First-principles data

1. Cd$_{2}$O$_{6}$WZn (space group P2$_{1}$/c): DFT-PBEsol bulk modulus B$_{0}$ 166 GPa
2. Bi$_{2}$CsF$_{7}$, (100) thin film, about 7 Å thick (on the ordered crystal's own axes): MS1 E$_{vac}$ − E$_{CBM}$ 2.64 eV